| Crystal | Symmetry | Functional | Result |
|---|---|---|---|
| rhombohedral Ba3Al3P5 | R-3c, No. 167 | r2SCAN+rVV10 | shortest Al–P bond length 2.32 Å; shortest Ba–P bond length 3.15 Å |
| tetragonal CmOAt | P4/nmm, No. 129 | r2SCAN+rVV10 | d_NN(Cm–O) 2.33 Å; d_NN(Cm–At) 3.47 Å |
| BiNi2Te2 | R-3m | r2SCAN+rVV10 | shortest Ni–Te bond length 2.48 Å; shortest Bi–Ni bond length 2.82 Å |
| triclinic Fe2B2O5 | P-1, No. 2 | r2SCAN+U | shortest B–O bond length 1.34 Å; shortest Fe–O bond length 2.01 Å |
| triclinic La4V5Si4O22 | P-1, No. 2 | r2SCAN+U | shortest Si–O bond length 1.59 Å; shortest V–O bond length 1.96 Å; shortest La–O bond length 2.44 Å |
| beta-PtI2 | P21/c | r2SCAN+rVV10 | shortest Pt–I bond length 2.60 Å |
| rhombohedral Bi6IrO12 | R-3, No. 148 | DFT-r2SCAN | shortest Ir–O bond length 1.95 Å; shortest Bi–O bond length 2.17 Å |
| Y4C2Te | R-3m | r2SCAN+rVV10 | shortest Y–C bond length 2.51 Å; shortest Y–Te bond length 3.07 Å |
| T′-La2CuO4 | I4/mmm | DFT-r2SCAN | shortest Cu–O bond length 2.00 Å; shortest La–O bond length 2.37 Å |
| Ti3Se4 | P63/m | DFT-r2SCAN | shortest Ti–Se bond length 2.55 Å |
| BaCaNi3 | P3m1 | r2SCAN+rVV10 | shortest Ni–Ni distance 2.36 Å; shortest Ca–Ni bond length 2.60 Å; shortest Ba–Ni bond length 2.81 Å |
| monoclinic CsRb3KHg | P2_1/m, No. 11 | DFT-r2SCAN | shortest K–Hg bond length 3.63 Å; shortest Rb–Hg bond length 3.83 Å; shortest Cs–Hg bond length 4.59 Å |
| monoclinic RhAt3 | C2/m, No. 12 | r2SCAN+rVV10 | shortest Rh–At bond length 2.75 Å |
| monoclinic Ba8Rh2Au3 | C2/m, No. 12 | DFT-r2SCAN | shortest Ba–Rh bond length 2.92 Å; shortest Ba–Au bond length 3.25 Å |
| hexagonal Ti4AlC3 | P6_3/mmc, No. 194 | DFT-r2SCAN | shortest Ti–C bond length 2.07 Å; shortest Ti–Al bond length 2.89 Å |
| monoclinic CH2HgN5 | P2_1/c, No. 14 | r2SCAN+rVV10 | shortest N–H bond length 1.02 Å; shortest N–N distance 1.29 Å; shortest C–N bond length 1.34 Å; shortest Hg–N bond length 2.18 Å |
| monoclinic TaAs2 | C2/m, No. 12 | DFT-r2SCAN | shortest As–As distance 2.43 Å; shortest Ta–As bond length 2.66 Å |
| cubic Ga8BiAs7 | F-43m, No. 216 | DFT-r2SCAN | shortest Ga–As bond length 2.45 Å; shortest Ga–Bi bond length 2.61 Å |
| body-centered cubic Ta | - | DFT-r2SCAN | shortest Ta–Ta distance 2.86 Å |
| tetragonal Cu2InAlSe4 | I-4, No. 82 | DFT-r2SCAN | shortest Al–Se bond length 2.41 Å; shortest Cu–Se bond length 2.42 Å; shortest In–Se bond length 2.61 Å |
| PtIrTe4 | P2/m | r2SCAN+rVV10 | shortest Ir–Te bond length 2.64 Å; shortest Pt–Te bond length 2.68 Å |
| tetragonal LaNi2As2 | P4/nmm, No. 129 | DFT-r2SCAN | shortest Ni–As bond length 2.38 Å; shortest La–Ni bond length 3.15 Å |
| rhombohedral Ba4ZrTi3O12 | R-3m, No. 166 | DFT-r2SCAN | shortest Ti–O bond length 1.90 Å; shortest Zr–O bond length 2.10 Å; shortest Ba–O bond length 2.74 Å |
| monoclinic CdInI3 | C2/m, No. 12 | r2SCAN+rVV10 | shortest Cd–I bond length 2.75 Å; shortest In–I bond length 3.31 Å |